Calculated properties

Formula  Symmetry  System  Theory  Remark  Result
TiSi₂  Cmcm, No. 63  0.2 atomic percent excess titanium  PBEsol + dilute-defect thermodynamics  the same calculation in r2SCAN missed its lab check on diffusion in compounds; a lower path may exist  Q_eff for Ti vacancy-mediated diffusion, ∥ b, 300 °C (E_f + E_m) 9.39 eV; Q_eff for b-axis diffusion via divacancies at 300 °C, E_f + E_m 6.03 eV; apparent activation energy for b-axis diffusion at 300 °C, Ti interstitial mechanism, formation plus migration 6.67 eV
a-InGaZnO (In:Ga:Zn = 3:1:1)  -  Ga atom (bonded to 5 O at 1.86 to 2.05 Å), no defects, quench #2  r2SCAN meta-GGA  such values missed their lab check; a learned potential made the glass; the sign means little, as η is near 1  C_Q(⁷¹Ga) 7.4 MHz; asymmetry parameter of the nuclear quadrupole interaction 0.95
amorphous SiO₂ surface with an OH density of 4.1 nm⁻²  -  (cyclopentadienyl)tris(dimethylamido)hafnium adsorbed on a full inhibitor layer of butyltrihydroxysilane (bound by Si(nBu)(OH)3 + H* → SiC4H11O2* + H2O; 2.8 per nm²), 1.45 nm² supercell  r2SCAN+rVV10  not checked against measurements; one patch of a glass that a learned potential made; the slab has a lower form  adsorption energy of the intact molecule, negative when bound -1.00 eV
a-SiN:H with 20 at.% H (Si₄₄N₆₂H₂₆ model)  -  reaction Si-H + H2S → Si-SH + H2 of one molecule with one Si-H bond, averaged over 3 representative bonds  r2SCAN+rVV10  barely checked against measurements; the glass is a bond-switching model; probably about 0.2 eV too low, to judge by coupled cluster on molecules; at some sites it includes the molecule's move from another atom, where it may react more easily  ΔE‡ relative to the molecule's lowest minimum beside the bond 1.35 eV
amorphous In-Ga-Zn oxide (In:Ga:Zn = 1:1:4)  -  11 O atoms (those within 4 Å of the defect) at an O vacancy (charge 0; the missing O was bonded to 1 Ga and 3 Zn; nearest metals Zn at 1.5 Å, Ga at 1.6 Å, Zn at 2.2 Å, Zn at 2.6 Å and Zn at 2.8 Å)  r2SCAN meta-GGA  not checked against measurements; a learned potential made the glass; includes a lasting rearrangement of the glass  mean O 1s binding energy shift in the initial-state approximation, relative to the same atoms without the defect 0.04 eV
CH3N(CH2)CH3 adsorbed on Al/Ir-terminated IrAl(110)  -  -  rev-vdW-DF2  -  net QTAIM charge on the adsorbate -0.33 e; work function shift on adsorption at 1 adsorbate per 1.02 nm² -1.00 eV; highest harmonic vibrational frequency of the adsorbate 3019 cm^-1
reaction Pt(MeCp)(CH3)3* + H* → Pt(CH3)3* + MeCpH* on Si-terminated PtSi(011) (axes b < a < c)  -  MeCpH: 1-methylcyclopentadiene  optB88-vdW//rev-vdW-DF2  this method puts whole depositions too far uphill  reaction energy with each species adsorbed separately -2.01 eV
a-InGaZnO (In:Ga:Zn = 2:1:2)  -  In atom (bonded to 5 O; 3.54 Å from the defect) at an O vacancy holding two H (charge +2; as one H on metal and a hydroxyl; the missing O was bonded to 1 In, 1 Ga and 2 Zn; nearest metals Zn at 1.8 Å, Zn at 2.0 Å, Ga at 2.2 Å, In at 2.9 Å and Zn at 3.3 Å)  HSE06 on r2SCAN geometries  such values missed their lab check, which had only other elements; a learned potential made the glass  indium-115 quadrupolar coupling C_Q 190 MHz